First-principles data

At the r2SCAN+rVV10 level, TaSbS4 [P2/m] shows a real relative permittivity (n² − k²) at 633 nm of -2.0 and an Im(ε) at 633 nm of 7.0. According to DFT-r2SCAN, Ba5SrAu5 [C2/m] has a formation enthalpy of -0.7 eV/atom.